Simulation summary

r2SCAN meta-GGA gives orthorhombic ordered Ta₀.₅Nb₀.₅N (No. 51) (3/3 SL) a mean interatomic distance between tantalum and its 6 nearest neighbouring atoms of 2.202 Å.